DFT results

freestanding (111)-oriented monoclinic ZrO2 (P21/c) thin film with a thickness of 6 cation layers, unpassivated slab, 1 Si in place of Zr per 49 Å² in-plane cell, dopants in the surface cation plane by r2SCAN+rVV10 (remark: this method missed its lab check) => silicon segregation energy ΔE_seg (zero at the film center, negative = more stable) -1.670 eV per Si
freestanding HfO2 membrane with (111) faces and 6 cation layers, derived from the polar oIII polymorph (Pca2_1), silicon substituted for hafnium in the surface cation layer on the positive polar side, 1 per 90 Å² (1×2) cell, each cell with 2 OH⁻ added on the positive side and 2 H⁺ on the negative, polar axis along c by r2SCAN on r2SCAN+rVV10 geometries (remark: the same calculation in r2SCAN+rVV10 missed its lab check) => silicon segregation energy ΔE_seg (zero at the film center, negative = more stable) -1.715 eV per Si